DFT results

| crystal | symmetry | case | method | electronic density of states near the Fermi level (within about 0.2 eV) [states/eV per atom] | maximum atom-resolved spin moment [μ_B] | maximum on-site orbital magnetic moment (absolute value) [μ_B] |
|---|---|---|---|---|---|---|
| (110) intermetallic Pt3Ni surface | Pmmm | d_slab = 4.4 Å | PBEsol+SOC | 1.877 | 0.716 | 0.091 |